Computed values

Crystal; System; Theory; Result
Y-Mo co-doped m-HfO2 (P21/c), 12.5 cat% Y and 6.25 cat% Mo; relaxed lattice parameters and positions (zero stress), one Hf26Y4Mo2O64 SQS, no configurational averaging; r2SCAN+rVV10; "CN_eff(Y) 6.7; mean bond distance of Y to its bonded neighbours 2.250 angstrom; CN_eff(Hf) 6.6; mean bond distance of Hf to its bonded neighbours 2.126 angstrom; CN_eff(Mo) 5.9; mean bond distance of Mo to its bonded neighbours 1.956 angstrom"
non-polar orthorhombic (Pbcn) Hf0.5Zr0.5O2 with Y on 6.25% of the cation sites and W on 3.12% of the cation sites; stress-free, one quasi-random Zr15Hf14Y2WO64 cell; r2SCAN+rVV10; "CN_eff(Y) 5.9; mean bond distance of Y to its bonded neighbours 2.226 angstrom; CN_eff(Hf) 5.7; mean bond distance of Hf to its bonded neighbours 2.077 angstrom; CN_eff(Zr) 5.7; mean bond distance of Zr to its bonded neighbours 2.095 angstrom"
antipolar Pbca ZrO2 co-doped with 6.25% Y on the cation sublattice and 3.12% Cl on the anion sublattice; relaxed lattice parameters and positions (zero stress), one Zr30Y2O62Cl2 SQS, no configurational averaging; r2SCAN+rVV10; "CN_eff(Y) 6.6; mean bond distance of Y to its bonded neighbours 2.283 angstrom; CN_eff(Zr) 6.7; mean bond distance of Zr to its bonded neighbours 2.154 angstrom; CN_eff(O) 3.4; mean bond distance of O to its bonded neighbours 2.156 angstrom"